Simulation summary

At the DFT (r2SCAN) level, In2SnS (space group I-42d, tetragonal) shows a wavenumber of the lowest-lying optical phonon at the Brillouin zone centre (negative if imaginary) of 42.50 cm⁻¹.
At the WC level, TaPt2 (space group I4/mmm, tetragonal) shows a wavenumber of the lowest-lying optical phonon at the Brillouin zone centre (negative if imaginary) of 120.2 cm⁻¹.